Al2NbScSb2 in F222 / LAK / electronic DOS in a window of about ±0.4 eV centered on the Fermi energy 0.412 states/eV per atom
ZrHfGe2S2 in P4mm, Br at the S position (next to 4 Hf and 1 Zr), site fraction 1/8 / r²SCAN / electronic DOS in a window of about ±0.4 eV centered on the Fermi energy 0.221 states/eV per atom
Os3LuB2 in P6/mmm, P at the B position, site fraction 1/12 / r²SCAN / electronic DOS in a window of about ±0.4 eV centered on the Fermi energy 0.529 states/eV per atom
Nb2BiSbS4 in P-3m1 / GGA-PBEsol (remark: doubtful) / electronic DOS in a window of about ±0.4 eV centered on the Fermi energy 0.271 states/eV per atom